Simulation summary

1. VFe2Ga in Fm-3m: HSE theoretical widest gap in the density of states around E_F 1.056 eV, theoretical occupied-unoccupied gap 1.056 eV
2. RuB in I41md, (110) surface, 7.0 Å film: optPBE-vdW theoretical energy band gap 0.00 eV